DFT results

gaseous Hf(OH)4 (name: tetrahydroxohafnium) was studied in ωB97M-V without VV10//ωB97X-D3(BJ) (remark: not checked against measurements), where its mean electronic polarisability at zero frequency equals 8.18 Å^3.
Within ωB97M-V without VV10//ωB97X-D3(BJ), gaseous SbF (name: antimony monofluoride) (remark: not checked against measurements) is found to have a mean electronic polarisability at zero frequency of 6.21 Å^3.
Within ωB97M-V without VV10//ωB97X-D3(BJ), gaseous TiCl3(OH) (name: trichloro(hydroxo)titanium) (remark: not checked against measurements) is found to have a mean electronic polarisability at zero frequency of 12.4 Å^3.
gaseous TaMeCl3 (name: trichloro(methyl)tantalum) was studied in ωB97M-V without VV10//ωB97X-D3(BJ) (remark: not checked against measurements), where its mean electronic polarisability at zero frequency equals 14.7 Å^3.
Within ωB97M-V without VV10//ωB97X-D3(BJ), gaseous TeMeBr (name: bromo(methyl)tellurium) (remark: not checked against measurements) is found to have a mean electronic polarisability at zero frequency of 11.4 Å^3.
gaseous SiMe3(StBu) (name: (tert-butanethiolato)trimethylsilane) was studied in ωB97M-V without VV10//ωB97X-D3(BJ) (remark: not checked against measurements), where its mean electronic polarisability at zero frequency equals 20.3 Å^3.
Within ωB97M-V without VV10//ωB97X-D3(BJ), gaseous SeI3 (name: selenium triiodide) (remark: not checked against measurements) is found to have a mean electronic polarisability at zero frequency of 24.2 Å^3.
gaseous FeBr2(CO)4 (name: dibromotetracarbonyliron) was studied in ωB97M-V without VV10//ωB97X-D3(BJ) (remark: not checked against measurements), where its mean electronic polarisability at zero frequency equals 18.9 Å^3.
gaseous GaCl2(SMe) (name: dichloro(methanethiolato)gallium) was studied in ωB97M-V without VV10//ωB97X-D3(BJ) (remark: not checked against measurements), where its mean electronic polarisability at zero frequency equals 13.4 Å^3.
Within ωB97M-V without VV10//ωB97X-D3(BJ), gaseous GeFI3 (name: fluorotriiodogermane) (remark: not checked against measurements) is found to have a mean electronic polarisability at zero frequency of 20.2 Å^3.
gaseous HfCl2(NH3) (name: amminedichlorohafnium) was studied in ωB97M-V without VV10//ωB97X-D3(BJ) (remark: not checked against measurements; spin-contaminated), where its mean electronic polarisability at zero frequency equals 16.1 Å^3.
gaseous RuF2(CO)4 (name: tetracarbonyldifluororuthenium) was studied in ωB97M-V without VV10//ωB97X-D3(BJ) (remark: not checked against measurements), where its mean electronic polarisability at zero frequency equals 13.7 Å^3.
Within ωB97M-V without VV10//ωB97X-D3(BJ), gaseous Bi(OH)2 (name: dihydroxobismuth) (remark: not checked against measurements) is found to have a mean electronic polarisability at zero frequency of 8.04 Å^3.
Within ωB97M-V without VV10//ωB97X-D3(BJ), gaseous Ti(OMe)4(OH2) (name: aquatetramethoxotitanium) (remark: not checked against measurements) is found to have a mean electronic polarisability at zero frequency of 17.6 Å^3.
gaseous HfF4(NHMe2) (name: (dimethylamine)tetrafluorohafnium) was studied in ωB97M-V without VV10//ωB97X-D3(BJ) (remark: not checked against measurements), where its mean electronic polarisability at zero frequency equals 10.4 Å^3.
Within ωB97M-V without VV10//ωB97X-D3(BJ), gaseous Al(CF3) (name: (trifluoromethyl)aluminium) (remark: not checked against measurements) is found to have a mean electronic polarisability at zero frequency of 8.20 Å^3.
gaseous PH2 (name: phosphorus dihydride) was studied in ωB97M-V without VV10//ωB97X-D3(BJ) (remark: not checked against measurements), where its mean electronic polarisability at zero frequency equals 4.44 Å^3.
Within ωB97M-V without VV10//ωB97X-D3(BJ), gaseous InMe3(CO) (name: carbonyltrimethylindium) (remark: not checked against measurements) is found to have a mean electronic polarisability at zero frequency of 13.7 Å^3.
gaseous LuO (name: lutetium monoxide) was studied in ωB97M-V without VV10//ωB97X-D3(BJ) (remark: not checked against measurements), where its mean electronic polarisability at zero frequency equals 15.8 Å^3.
gaseous WOF (name: fluorooxotungsten) was studied in ωB97M-V without VV10//ωB97X-D3(BJ) (remark: not checked against measurements), where its mean electronic polarisability at zero frequency equals 6.78 Å^3.
Within ωB97M-V without VV10//ωB97X-D3(BJ), gaseous Si(OH)2(OMe)2 (name: dihydroxydimethoxysilane) (remark: not checked against measurements) is found to have a mean electronic polarisability at zero frequency of 9.51 Å^3.
gaseous TaCl4(OPh) (name: tetrachloro(phenoxo)tantalum) was studied in ωB97M-V without VV10//ωB97X-D3(BJ) (remark: not checked against measurements), where its mean electronic polarisability at zero frequency equals 27.2 Å^3.
Within ωB97M-V without VV10//ωB97X-D3(BJ), gaseous PtOCl2 (name: dichlorooxoplatinum) (remark: not checked against measurements; a ground state's spin is unsure) is found to have a mean electronic polarisability at zero frequency of 10.9 Å^3.
gaseous GeHFCl (name: chlorofluorogermyl radical) was studied in ωB97M-V without VV10//ωB97X-D3(BJ) (remark: not checked against measurements), where its mean electronic polarisability at zero frequency equals 6.91 Å^3.
Within ωB97M-V without VV10//ωB97X-D3(BJ), gaseous RuH2(PF3)4 (name: dihydridotetrakis(trifluorophosphine)ruthenium) (remark: not checked against measurements) is found to have a mean electronic polarisability at zero frequency of 19.2 Å^3.
Within ωB97M-V without VV10//ωB97X-D3(BJ), gaseous Me2SO2 (name: dimethyl sulfone) (remark: not checked against measurements) is found to have a mean electronic polarisability at zero frequency of 7.85 Å^3.
gaseous MgEt2 (name: diethylmagnesium) was studied in ωB97M-V without VV10//ωB97X-D3(BJ) (remark: not checked against measurements), where its mean electronic polarisability at zero frequency equals 12.2 Å^3.
Within ωB97M-V without VV10//ωB97X-D3(BJ), gaseous ZrCpCl3 (name: trichloro(cyclopentadienyl)zirconium) (remark: not checked against measurements) is found to have a mean electronic polarisability at zero frequency of 19.5 Å^3.
Within ωB97M-V without VV10//ωB97X-D3(BJ), gaseous Zn(OMe) (name: methoxozinc) (remark: not checked against measurements) is found to have a mean electronic polarisability at zero frequency of 8.05 Å^3.
Within ωB97M-V without VV10//ωB97X-D3(BJ), gaseous ZnCl(OPh) (name: chloro(phenoxo)zinc) (remark: not checked against measurements) is found to have a mean electronic polarisability at zero frequency of 16.5 Å^3.
gaseous TiOI2 (name: diiodooxotitanium) was studied in ωB97M-V without VV10//ωB97X-D3(BJ) (remark: not checked against measurements), where its mean electronic polarisability at zero frequency equals 16.1 Å^3.
Within ωB97M-V without VV10//ωB97X-D3(BJ), gaseous GeH(NMe2) (name: (dimethylamido)hydridogermanium) (remark: not checked against measurements) is found to have a mean electronic polarisability at zero frequency of 10.6 Å^3.